Relaxed structures from a DFT study of Pd on Ta's site in Ta2O5 (C2/c)

They can include metastable forms and reference structures, such as a clean host or a free molecule. Learned potentials proposed many of the starting structures, and made any amorphous part.

A periodic cell (O50PdTa19, charge -5), relaxed in DD-RSH-CAM with forces of up to 0.22 eV/Å left:
70
Lattice="6.4114 -7.3006 0.0282 -7.7548 -2.4335 5.341 -5.068 -7.3006 -5.3974" pbc="T T T"
Ta -0.691 -13.496 -4.261
Ta -3.612 -11.024 -3.911
Pd -4.701 -6.311 -3.703
O -1.743 -10.086 -3.404
O -1.787 -14.942 -3.344
O -4.263 -9.485 -2.825
O 2.133 -11.828 -2.698
O -0.759 -12.484 -2.6
O -7.158 -9.976 -2.633
O -0.77 -7.571 -2.591
O -3.23 -11.786 -2.1
O 3.156 -9.335 -1.965
O -3.224 -7.058 -1.822
Ta -1.412 -11.075 -1.533
Ta -7.851 -8.5 -1.468
Ta -1.564 -6.083 -1.522
O -6.076 -12.695 -1.375
O 0.32 -10.258 -1.347
Ta -4.264 -8.534 -1.27
O -6.065 -7.875 -1.333
Ta 2.036 -6.031 -1.26
O 0.273 -5.432 -1.269
Ta 2.124 -10.886 -1.245
Ta -4.354 -13.579 -1.111
O -8.769 -11.903 -0.768
O 3.78 -6.933 -0.767
O -2.446 -9.435 -0.67
O -2.405 -14.283 -0.645
O -2.512 -4.601 -0.639
O -4.984 -14.961 -0.325
O -4.894 -10.003 -0.081
O 1.447 -7.569 -0.106
O -4.965 -5.086 -0.097
O 1.475 -2.72 -0.096
O -7.89 -14.391 0.016
O -1.478 -2.406 -0.042
O -1.442 -11.907 0.087
O -7.793 -9.501 0.051
O -1.433 -7.051 0.12
O -10.179 -10.259 0.52
O 5.595 -7.493 0.546
O 2.429 -5.202 0.643
O -3.947 -12.52 0.686
O -3.958 -7.644 0.685
O -3.926 -2.741 0.742
Ta -8.547 -10.954 1.197
Ta -2.08 -8.531 1.161
Ta -2.12 -3.674 1.233
O -6.688 -11.623 1.298
O -0.313 -9.198 1.336
O -6.735 -6.716 1.342
Ta -8.534 -6.028 1.302
Ta -4.968 -6.079 1.42
O -0.329 -4.333 1.368
Ta -4.948 -10.944 1.485
Ta 1.451 -8.477 1.476
O -3.074 -5.241 1.98
O -3.114 -10.031 2.065
O -9.316 -7.516 2.125
O -5.692 -9.454 2.528
O 0.832 -7.021 2.549
O -5.494 -4.648 2.587
O -2.122 -7.587 2.756
O -8.519 -4.987 2.773
O -4.645 -6.993 3.33
O -4.573 -2.105 3.35
O -0.883 -10.294 3.835
Ta -2.73 -6.1 3.877
Ta -2.707 -10.793 4.073
Ta -5.586 -3.647 4.183

A periodic cell (O50PdTa19, charge +3, net moment 4 μB), relaxed in DD-RSH-CAM with forces of up to 0.20 eV/Å left:
70
Lattice="6.4114 -7.3006 0.0282 -7.7548 -2.4335 5.341 -5.068 -7.3006 -5.3974" pbc="T T T"
Ta -0.89 -13.325 -4.142
O -5.3 -6.808 -4.026
Ta -3.658 -10.867 -3.938
Pd -3.511 -6.026 -3.736
O -1.794 -14.93 -3.358
O -1.77 -10.072 -3.337
O 2.126 -11.88 -2.817
O -4.27 -9.434 -2.821
O -0.806 -12.439 -2.57
O -7.23 -10.009 -2.609
O -0.802 -7.556 -2.598
O -3.298 -11.825 -2.073
O 3.122 -9.379 -2.027
O -3.306 -6.917 -1.998
Ta -7.881 -8.553 -1.519
Ta -4.228 -13.358 -1.416
Ta -1.433 -10.902 -1.438
O -6.105 -7.879 -1.374
Ta -1.421 -6.1 -1.424
O -6.04 -12.803 -1.332
O 0.337 -10.32 -1.302
O 0.343 -5.38 -1.315
Ta 2.148 -10.957 -1.239
Ta -4.322 -8.518 -1.23
Ta 2.109 -6.015 -1.2
O -2.577 -14.324 -0.679
O -8.87 -11.849 -0.698
O -2.454 -9.402 -0.696
O 3.96 -6.974 -0.653
O -2.451 -4.543 -0.682
O -4.928 -5.149 -0.152
O -4.929 -14.869 -0.077
O -4.935 -10.013 -0.136
O 1.483 -7.547 -0.137
O 1.497 -2.588 -0.068
O -7.813 -14.39 0.09
O -1.635 -11.957 0.086
O -8.036 -9.497 0.075
O -1.457 -7.058 0.112
O -1.461 -2.189 0.104
O -3.955 -12.498 0.642
O -10.388 -9.995 0.644
O -3.935 -7.654 0.636
O -3.944 -2.783 0.62
O 2.477 -5.173 0.697
Ta -8.443 -11.022 1.23
Ta -2.087 -8.534 1.248
Ta -8.439 -6.146 1.225
Ta -2.104 -3.674 1.219
O -0.324 -9.22 1.31
O -6.699 -6.794 1.299
O -0.323 -4.312 1.348
O -6.705 -11.648 1.353
Ta 1.448 -8.56 1.379
Ta -4.9 -6.107 1.388
Ta -5.004 -10.779 1.536
O -3.147 -10.068 1.997
O -9.548 -7.632 1.996
O -3.126 -5.208 2.007
O -5.697 -9.36 2.513
O 0.774 -7.059 2.499
O -5.658 -4.634 2.482
O -8.545 -5.142 2.738
O -2.139 -7.562 2.781
O -4.657 -2.115 3.297
O -4.613 -6.96 3.364
Ta -2.781 -10.96 3.926
Ta -2.774 -6.09 3.934
O -1.005 -10.29 4.012
Ta -5.644 -3.665 3.985
